Task: estimate the hybrid DFT (HSE06) result for Rb3Dy2TmTe6 in C2/m, No. 12 (remark: 4f levels left out).
Answer: calculated E_gap 1.96 eV